formula & space group & system & theory & result & measured \\
\hline
rock-salt PbTe & Fm-3m & - & r2SCAN+rVV10 & density 8.10 g/cm³; energy above competing phases -228 meV/atom; cohesive energy 3.27 eV/atom & density = 8.16 g/cm³ (given as specific gravity), cohesive energy = 465 kJ/mol (heats of formation) \\
LiTi2Ru & Fm-3m & - & DFT (r2SCAN) & density 5.74 g/cm³; energy above competing phases 150 meV/atom; states at Fermi level 0.76 per eV per atom & - \\
Cs2KSb & P6_3/mmc & temperature: 300, bands: hse06, carriers: holes, doping: 19 & phonons at Γ and the response to a field (r2SCAN+rVV10) & static permittivity, as AMSET was given it 9.9; polar phonon's effective energy 12 meV & - \\
AgZn2GaSe4 & I-42m & carriers: electrons & PBEsol, with the gap widened to HSE06's & electronic permittivity with the gap widened to HSE06's 6.8; static permittivity with the gap widened to HSE06's 9.8 & - \\
Zr3SnO8 & P-4m2 & - & hybrid DFT (HSE06) & net magnetic moment 0.00 μB/atom & - \\
calcium perrhenate (CaRe2O8) & P2_13 & (221) surface & DFT (r2SCAN) & surface energy 0.28 J/m2 & - \\
ReB & P-6m2 & - & r2SCAN, harmonic & lowest optical phonon at Γ (negative if imaginary) by r2SCAN 581 cm⁻¹; highest phonon at Γ without the LO shift by r2SCAN 611 cm⁻¹; lowest phonon among the waves that double the cell (negative if imaginary) by r2SCAN 143 cm⁻¹; most imaginary phonon (negative, or 0 if there is none) by r2SCAN 0 cm⁻¹; top of the phonon spectrum by r2SCAN 755 cm⁻¹; mean phonon frequency by r2SCAN 399 cm⁻¹ & - \\
CsLa2Ag3Te5 & Cmcm & (010) surface & r2SCAN+rVV10 & ionization energy 3.65 eV & - \\
Ti6O11 & P1 & - & r2SCAN+U & lowest optical vibration 110 cm⁻¹ & - \\
NaYPt2 & Fm-3m & - & DFT (r2SCAN) & density 10.79 g/cm³; cohesive energy 4.92 eV/atom; states at Fermi level 0.267 per eV per atom & - \\
TcRuSi & Pnma & - & DFT (r2SCAN) & volume 13.5 Å³/atom & - \\
beryllium diphosphide (BeP2) & C2/c & - & hybrid DFT (HSE06) & calculated least direct gap 1.64 eV; density 2.51 g/cm³; energy above competing phases -226 meV/atom & BeP2 (phase not stated): density = 2.49 g/cm³ \\
ScTaCN & P4/nmm & spin-orbit: if heavy & the bands' velocities (r2SCAN, with PBEsol's spin-orbit correction) & plasma energy in r2SCAN, with any correction for spin-orbit coupling 4.83 eV & - \\
HgZn2PdO4 & P2/m & - & DFT (r2SCAN) & formation energy -0.94 eV/atom & - \\
SrBeAsH & P4/nmm & temperature: 300, grain: 50 & Boltzmann equation in PET-MAD, on a structure that the potential relaxed and DFT didn't & share of the lattice thermal conductivity that is tunnelling between modes at 300 K by the Boltzmann equation in a learned potential 1.02 %; share of the heat-carrying phonons' scattering that is by four-phonon collisions at 300 K by the Boltzmann equation in a learned potential 15.8 %; free path beyond which half of the heat is carried at 300 K by the Boltzmann equation in a learned potential 25.2 nm; lattice thermal conductivity along a at 300 K by the Boltzmann equation in a learned potential 14.78 W/(m K); lattice thermal conductivity along b at 300 K by the Boltzmann equation in a learned potential 14.78 W/(m K); lattice thermal conductivity along c at 300 K by the Boltzmann equation in a learned potential 5.78 W/(m K) & - \\
RaTaNbSe4 & Pbcm & - & hybrid DFT (HSE06) & calculated least direct gap 1.00 eV; density 7.57 g/cm³; energy above competing phases 12 meV/atom & - \\